DFT results

Ag2F6Sn in P2_1/c by r2SCAN meta-GGA -> B/G 3.36, v_l 2.29 km s⁻¹, sound velocity v_T (shear mode) 1.06 km s⁻¹, mean acoustic wave velocity 1.19 km s⁻¹, θ_Debye 139 K, lower limit of lattice thermal conductivity 0.38 W m⁻¹ K⁻¹
stannite silver zinc tin sulfide by r2SCAN meta-GGA -> B/G 3.43, v_l 4.24 km s⁻¹, sound velocity v_T (shear mode) 1.94 km s⁻¹, mean acoustic wave velocity 2.19 km s⁻¹, θ_Debye 229 K, lower limit of lattice thermal conductivity 0.56 W m⁻¹ K⁻¹
AgAl2Mn in P4/mmm by r2SCAN meta-GGA (remark: metallic, and in good metals electrons carry most of the heat) -> B/G 1.75, v_l 5.59 km s⁻¹, sound velocity v_T (shear mode) 3.19 km s⁻¹, mean acoustic wave velocity 3.54 km s⁻¹, θ_Debye 428 K, lower limit of lattice thermal conductivity 1.1 W m⁻¹ K⁻¹
AgCuS4Sb in Imma by r2SCAN meta-GGA -> B/G 3.01, v_l 4.45 km s⁻¹, sound velocity v_T (shear mode) 2.13 km s⁻¹, mean acoustic wave velocity 2.40 km s⁻¹, θ_Debye 260 K, lower limit of lattice thermal conductivity 0.64 W m⁻¹ K⁻¹